Calculated properties

nitrogen vacancy near the Al$_2$O$_3$/Al$_{0.25}$Ga$_{0.75}$N(0001) interface (0.9 Å into the Al0.25Ga0.75N from interface 2, the N face, (000-1), of Al0.25Ga0.75N against Al2O3, at a site bonded to 1 Al + 3 Ga) was studied in HSE06 (remark: one site in one model; one charge is only metastable; this method missed its lab check), where its ε(0/-1) − E$_{VBM}$, Al$_{0.25}$Ga$_{0.75}$N equals 4.05 eV, its E$_{CBM}$(Al$_{0.25}$Ga$_{0.75}$N) − ε(0/-1) equals -0.34 eV, its ε(0/-1) − E$_{VBM}$, a-Al$_2$O$_3$ equals 5.08 eV and its E$_C$ − E$_t$ (0/-1, a-Al$_2$O$_3$) equals 0.36 eV. V_Ga near the interface of Si$_3$N$_4$ on the polar faces of Al$_{0.25}$Ga$_{0.75}$N (3.2 Å into the Al0.25Ga0.75N from interface 1, the metal face, (0001), of Al0.25Ga0.75N against Si3N4) was studied in TASK (remark: one site in one model; the defect moves or rebonds away from this site; the same calculation in HSE06 missed its lab check), where its ε(+3/0) − E$_{VBM}$, Al$_{0.25}$Ga$_{0.75}$N equals 0.24 eV. Within TASK, a vacant N site near the interface of SiO$_2$ on both polar faces of Al$_{0.25}$Ga$_{0.75}$N (3.9 Å into the Al0.25Ga0.75N from interface 1, the metal face, (0001), of Al0.25Ga0.75N against SiO2, at a site bonded to 2 Al + 2 Ga) (remark: one site in one model; includes a wider rearrangement of the stack; the same calculation in HSE06 missed its lab check) is found to have an ε(+1/0) − E$_{VBM}$, Al$_{0.25}$Ga$_{0.75}$N of 2.82 eV and an ε(0/-1) − E$_{VBM}$, Al$_{0.25}$Ga$_{0.75}$N of 3.09 eV.